DFT results

According to r²SCAN molecular dynamics, the recoil ejection of F from the surface of fluorine-terminated silicon (111) surface with one F on each topmost atom (individual trajectory of fluorine recoiling perpendicularly outward from the very top of the slab, initial kinetic energy 6.78 eV, 1 F–Si bond to the surface, 0 K, 1.15 nm² cell) has a potential energy change at 6.83 fs of 1.76 eV, a potential energy change at 15.27 fs of 3.56 eV, a potential energy change at 24.36 fs of 4.61 eV, a potential energy change at 38.66 fs of 5.49 eV and a potential energy change at 57.01 fs of 5.91 eV.